crystal	functional	remark	ΔE<sub>mix</sub> vs. Fm-3m Al and Fm-3m Ti [meV atom⁻¹]
γ-TiAl	DFT (PBE)	doubtful: the cell and its end members may not have kept one structure	-441.7